First-principles data

With r²SCAN with HSE06 band edges, we obtain for a Gd substitutional on Sr in As1 Cu1 Sr1 [P6₃/mmc] (in the growth that favours it most) (remark: further charges may be stable) a defect formation energy of the +1 charge state for EF at the valence band edge of 0.79 eV and a defect formation energy of the 0 charge state for EF at the valence band edge of 1.21 eV.

Calculations on a Ta substitutional on W in delta-tungsten trioxide (site 2i at 0.25 0.53 0.72, in the growth that favours it most) with r²SCAN with HSE06 band edges yield a defect formation energy of the 0 charge state for EF at the valence band edge of 1.94 eV and a defect formation energy of the -1 charge state for EF at the valence band edge of 2.60 eV.

With r²SCAN with HSE06 band edges, we obtain for a F substitutional on O in Hf2 O5 Se2 Y2 [I4/mmm] (site 8g at 0 0.5 0.1, in the growth that favours it most) a defect formation energy of the +1 charge state for EF at the valence band edge of -1.05 eV.

With r²SCAN with HSE06 band edges, we obtain for a La substitutional on Ba in Ba2 Hf3 O8 [C2/m] (in the growth that favours it most) (remark: further charges may be stable) a defect formation energy of the +1 charge state for EF at the valence band edge of -4.46 eV and a defect formation energy of the -1 charge state for EF at the valence band edge of 6.22 eV.

Calculations on a native Zr interstitial in orthorhombic zirconium tungsten phosphate (in the growth that favours it most) with r²SCAN with HSE06 band edges (remark: further charges may be stable) yield a defect formation energy of the +2 charge state for EF at the valence band edge of -0.85 eV.

With r²SCAN with HSE06 band edges, we obtain for a Co substitutional on Te in B1 Bi3 O9 Te1 [P6₃] (in the growth that favours it most) (remark: further charges may be stable) a defect formation energy of the +3 charge state for EF at the valence band edge of 1.52 eV, a defect formation energy of the +2 charge state for EF at the valence band edge of 1.75 eV, a defect formation energy of the +1 charge state for EF at the valence band edge of 2.30 eV, a defect formation energy of the 0 charge state for EF at the valence band edge of 3.17 eV, a defect formation energy of the -1 charge state for EF at the valence band edge of 4.00 eV and a defect formation energy of the -2 charge state for EF at the valence band edge of 5.31 eV.

Calculations on an O substitutional on N in Li8 N2 Te1 [I4₁md] (in the growth that favours it most) with r²SCAN with HSE06 band edges yield a defect formation energy of the +1 charge state for EF at the valence band edge of -1.00 eV.

With r²SCAN with HSE06 band edges, we obtain for a Nb-on-Cu antisite defect in Cu1 Nb3 O8 [P2₁/c] (in the growth that favours it most) a defect formation energy of the +4 charge state for EF at the valence band edge of -0.41 eV, a defect formation energy of the +3 charge state for EF at the valence band edge of 0.66 eV, a defect formation energy of the +2 charge state for EF at the valence band edge of 1.82 eV and a defect formation energy of the 0 charge state for EF at the valence band edge of 4.50 eV.

With r²SCAN with HSE06 band edges, we obtain for interstitial Ba in NiAs-type BaO [P63/mmc] (in the growth that favours it most) (remark: further charges may be stable) a defect formation energy of the +2 charge state for EF at the valence band edge of -1.39 eV.

Calculations on a Co substitutional on Zr in Ca2 O4 Zr1 [Pbam] (in the growth that favours it most) with r²SCAN with HSE06 band edges (remark: further charges may be stable) yield a defect formation energy of the +3 charge state for EF at the valence band edge of 0.23 eV and a defect formation energy of the +1 charge state for EF at the valence band edge of 0.17 eV.

With r²SCAN with HSE06 band edges, we obtain for a S substitutional on N in N2 O3 Zr3 [Cmcm] (in the growth that favours it most) a defect formation energy of the +1 charge state for EF at the valence band edge of -0.24 eV.

With r²SCAN with HSE06 band edges, we obtain for Nb on Lu's site in scheelite LuNbO4 [I41/a] (in the growth that favours it most) (remark: further charges may be stable) a defect formation energy of the +1 charge state for EF at the valence band edge of -2.97 eV and a defect formation energy of the 0 charge state for EF at the valence band edge of 1.22 eV.